Calculated properties

gas-phase dissociation iPr-amd → CH3CNCH(CH3)2 + NiPr, parent molecule: the neutral radical of the N,N'-diisopropylacetamidinato ligand; ωB97M-V//ωB97X-D3(BJ) (remark: not checked against measurements); BDE at 0 K 3.50 eV
reaction Ga(OH)2(g) → Ga(OH)(g) + OH(g); ωB97M-V//ωB97X-D3(BJ) (remark: not checked against measurements); BDE at 0 K 2.05 eV
the gas-phase dissociation SiMe2(NH2) → SiMe(NH2) + CH3; CCSD(T)//ωB97X-D3(BJ) (remark: not checked against measurements); BDE at 0 K 2.03 eV
unimolecular decomposition of NbBr2(g) to NbBr(g) and Br(g); CCSD(T)//ωB97X-D3(BJ) (remark: not checked against measurements); BDE at 0 K 4.44 eV
the gas-phase dissociation MoCpMe(CO) → MoCp(CO) + CH3; B2GP-PLYP-D3(BJ)//ωB97X-D3(BJ) (remark: not checked against measurements; a ground state's spin is unsure; spin-contaminated); BDE at 0 K 2.31 eV
gas-phase dissociation TiPhCl3 → TiCl3 + Ph; ωB97M-V//ωB97X-D3(BJ) (remark: not checked against measurements); BDE at 0 K 2.49 eV
the gas-phase dissociation CoOF2 → CoOF + F; B2GP-PLYP-D3(BJ)//ωB97X-D3(BJ) (remark: not checked against measurements); BDE at 0 K 3.15 eV
gas-phase dissociation Zr(SMe)4 → Zr(SMe)3 + SMe; r2SCAN-D4//ωB97X-D3(BJ) (remark: not checked against measurements); BDE at 0 K 3.57 eV
the gas-phase dissociation GaHI2 → GaI2 + H; CCSD(T)//ωB97X-D3(BJ) (remark: not checked against measurements); BDE at 0 K 3.08 eV
the gas-phase dissociation GeH2(iPr) → GeH(iPr) + H; ωB97M-V//ωB97X-D3(BJ) (remark: not checked against measurements); BDE at 0 K 2.34 eV
gas-phase dissociation RhMe3 → RhMe2 + CH3; r2SCAN-D4//ωB97X-D3(BJ) (remark: not checked against measurements); BDE at 0 K 2.45 eV
the gas-phase dissociation C2F3Cl → CFClCF + F, parent molecule: chlorotrifluoroethylene; ωB97M-V//ωB97X-D3(BJ) (remark: not checked against measurements); BDE at 0 K 5.49 eV
the gas-phase dissociation CF3C≡CH → CF2CCH + F, parent molecule: 3,3,3-trifluoropropyne; ωB97M-V//ωB97X-D3(BJ) (remark: not checked against measurements); BDE at 0 K 4.96 eV
gas-phase dissociation Ti(vinyl)4 → Ti(vinyl)3 + C2H3; ωB97M-V//ωB97X-D3(BJ) (remark: not checked against measurements); BDE at 0 K 2.51 eV
unimolecular decomposition of SbI3(g) to SbI2(g) and I(g); CCSD(T)//ωB97X-D3(BJ) (remark: not checked against measurements); BDE at 0 K 1.98 eV
the gas-phase dissociation CHF2CHF2 → CHF2 + CHF2, parent molecule: 1,1,2,2-tetrafluoroethane; ωB97M-V//ωB97X-D3(BJ) (remark: not checked against measurements); BDE at 0 K 4.03 eV
gas-phase dissociation TeH(OMe) → TeH + OCH3; PBE0-D3(BJ)//ωB97X-D3(BJ) (remark: not checked against measurements); BDE at 0 K 1.86 eV
unimolecular decomposition of ZrH4(g) to ZrH3(g) and H(g); ωB97M-V//ωB97X-D3(BJ) (remark: not checked against measurements); BDE at 0 K 3.07 eV
unimolecular decomposition of GeCl2Br(g) to GeCl2(g) and Br(g); B2GP-PLYP-D3(BJ)//ωB97X-D3(BJ) (remark: not checked against measurements); BDE at 0 K 1.39 eV
gas-phase dissociation AlEt2Cl → AlEt2 + Cl; CCSD(T)//ωB97X-D3(BJ) (remark: not checked against measurements); BDE at 0 K 5.27 eV
the gas-phase dissociation PhCN → Ph + CN, parent molecule: benzonitrile; ωB97M-V//ωB97X-D3(BJ) (remark: not checked against measurements); BDE at 0 K 6.02 eV
gas-phase dissociation AuMe → Au + CH3; r2SCAN-D4//ωB97X-D3(BJ) (remark: not checked against measurements); BDE at 0 K 2.71 eV
gas-phase dissociation n-C4F9 → n-C3F7 + CF2, parent molecule: nonafluorobutyl radical; ωB97M-V//ωB97X-D3(BJ) (remark: not checked against measurements); BDE at 0 K 2.15 eV
S–F bond in gas-phase SF; ωB97M-V//ωB97X-D3(BJ) (remark: not checked against measurements); BDE at 0 K 3.75 eV